Calculated properties

W7Re2B4C7 in P-6m2, dilute Cu solute by r²SCAN => dissolution energy of copper 2.87 eV, enthalpy of solution of Cu at saturation 2.87 eV, change in crystal volume on incorporating a single copper impurity -0.3 Å³, heat of solution at saturation minus that from the element 0.00 eV
ReMoN in #186, isolated Cu impurity by r²SCAN => dissolution energy of copper 1.75 eV, enthalpy of solution of Cu at saturation 1.75 eV, change in crystal volume on incorporating a single copper impurity -1.1 Å³, heat of solution at saturation minus that from the element 0.00 eV
CoFeB₈ in #31, isolated Cu impurity by r²SCAN => dissolution energy of copper 1.54 eV, enthalpy of solution of Cu at saturation 1.54 eV, change in crystal volume on incorporating a single copper impurity 6.2 Å³, heat of solution at saturation minus that from the element 0.00 eV
ZrHfSc₃CN₄ in #107, isolated Cu impurity by r²SCAN => dissolution energy of copper 2.94 eV, enthalpy of solution of Cu at saturation 2.94 eV, change in crystal volume on incorporating a single copper impurity 0.4 Å³, heat of solution at saturation minus that from the element 0.00 eV
HfTiN2 in R-3m, dilute Cu solute by r²SCAN => dissolution energy of copper 1.51 eV, enthalpy of solution of Cu at saturation 1.51 eV, change in crystal volume on incorporating a single copper impurity -2.8 Å³, heat of solution at saturation minus that from the element 0.00 eV
Ti₆C₂N₃ in #12, isolated Cu impurity by r²SCAN => dissolution energy of copper 3.15 eV, enthalpy of solution of Cu at saturation 3.17 eV, change in crystal volume on incorporating a single copper impurity 8.7 Å³, heat of solution at saturation minus that from the element 0.02 eV
Ti7V2B6C5 in Cmmm, dilute Cu solute by r²SCAN => dissolution energy of copper 1.16 eV, enthalpy of solution of Cu at saturation 1.16 eV, change in crystal volume on incorporating a single copper impurity -0.1 Å³, heat of solution at saturation minus that from the element 0.00 eV
NbTaC in #156, isolated Cu impurity by r²SCAN => dissolution energy of copper 2.76 eV, enthalpy of solution of Cu at saturation 2.76 eV, change in crystal volume on incorporating a single copper impurity -3.1 Å³, heat of solution at saturation minus that from the element 0.00 eV
TaSc₂C₂N in #164, isolated Cu impurity by r²SCAN => dissolution energy of copper 1.98 eV, enthalpy of solution of Cu at saturation 2.20 eV, change in crystal volume on incorporating a single copper impurity 9.8 Å³, heat of solution at saturation minus that from the element 0.22 eV
Zr₅CN₄ in #166, isolated Cu impurity by DFT-LDA => dissolution energy of copper 2.60 eV, enthalpy of solution of Cu at saturation 2.69 eV, change in crystal volume on incorporating a single copper impurity 10.3 Å³, heat of solution at saturation minus that from the element 0.09 eV
Co₄Fe₃Si in #229, isolated Cu impurity by r²SCAN => dissolution energy of copper 0.28 eV, enthalpy of solution of Cu at saturation 0.28 eV, change in crystal volume on incorporating a single copper impurity -0.7 Å³, heat of solution at saturation minus that from the element 0.00 eV
B2 OsHf, isolated Cu impurity by r²SCAN => dissolution energy of copper -0.25 eV, enthalpy of solution of Cu at saturation 0.11 eV, change in crystal volume on incorporating a single copper impurity -0.4 Å³, heat of solution at saturation minus that from the element 0.36 eV
Zr₂HfC₃ in #164, isolated Cu impurity by r²SCAN => dissolution energy of copper 1.79 eV, enthalpy of solution of Cu at saturation 1.82 eV, change in crystal volume on incorporating a single copper impurity 9.9 Å³, heat of solution at saturation minus that from the element 0.03 eV
η-Ti3N2 in R-3m, dilute Cu solute by r²SCAN => dissolution energy of copper 2.44 eV, enthalpy of solution of Cu at saturation 2.46 eV, change in crystal volume on incorporating a single copper impurity -0.5 Å³, heat of solution at saturation minus that from the element 0.02 eV
ordered Zr₀.₈Ti₀.₂N in #87, isolated Cu impurity by r²SCAN => dissolution energy of copper 0.66 eV, enthalpy of solution of Cu at saturation 0.66 eV, change in crystal volume on incorporating a single copper impurity 2.4 Å³, heat of solution at saturation minus that from the element 0.00 eV
Ta₅CN₄ in #187, isolated Cu impurity by r²SCAN => dissolution energy of copper 1.79 eV, enthalpy of solution of Cu at saturation 1.79 eV, change in crystal volume on incorporating a single copper impurity -1.5 Å³, heat of solution at saturation minus that from the element 0.00 eV